a-InGaZnO₄ (low density, 5.53 g/cc), In atom (neighbours O at 2.05, 2.10, 2.15 and 2.20 Å; H at 2.01 Å; nearest metal Zn at 2.97 Å; 2.01 Å from the defect) at an O vacancy holding one H (charge 0; as H on metal; the missing O was bonded to 1 In and 2 Zn; nearest metals Zn at 1.5 Å, Zn at 2.2 Å, In at 2.3 Å, Ga at 3.0 Å and Zn at 3.4 Å) by r²SCAN (remark: a learned potential made the glass; it may ionize in a larger cell; this form is never the stable one in HSE06) -> s-orbital spin population in the atom's PAW sphere 0.020 electrons, p-orbital spin population in the atom's PAW sphere 0.023 electrons, local d spin magnetization in the PAW sphere 0.008 electrons
amorphous InGaZnO_x (In/Ga/Zn molar ratio 1/1/2), Ga atom (neighbours O at 1.89, 1.96 and 2.20 Å; H at 1.79 Å; nearest metal Ga at 2.83 Å; 1.79 Å from the defect) with the most spin in its sphere at an O vacancy holding one H (charge 0; as H on metal; the missing O was bonded to 1 In, 1 Ga and 1 Zn; nearest metals In at 2.0 Å, Zn at 2.2 Å, Ga at 2.4 Å, Zn at 3.1 Å and Zn at 3.2 Å) by HSE06 on r2SCAN geometries (remark: a learned potential made the glass; it may ionize in a larger cell; this form is never the stable one in HSE06) -> s-orbital spin population in the atom's PAW sphere 0.190 electrons, p-orbital spin population in the atom's PAW sphere 0.083 electrons, local d spin magnetization in the PAW sphere 0.000 electrons
amorphous In-Ga-Zn oxide (In:Ga:Zn = 1:3:6), O atom (neighbours Ga at 1.86 Å (which has 4 O), Ga at 1.87 Å (3 O), Zn at 1.96 Å (5 O); 3.31 Å from the defect) at an O vacancy holding one H (charge 0; as H on metal; the missing O was bonded to 1 In, 1 Ga and 1 Zn; nearest metals Ga at 2.1 Å, Zn at 2.2 Å, In at 2.2 Å, Zn at 3.3 Å and Zn at 3.5 Å) by r²SCAN (remark: a learned potential made the glass; it may ionize in a larger cell; this form is never the stable one in HSE06) -> s-orbital spin population in the atom's PAW sphere 0.009 electrons, p-orbital spin population in the atom's PAW sphere 0.038 electrons